Simulation summary

Se$_2$Sr$_3$Te (P$\bar{3}$m1, trigonal) by r2SCAN meta-GGA -> volume 33.1 Å³ per atom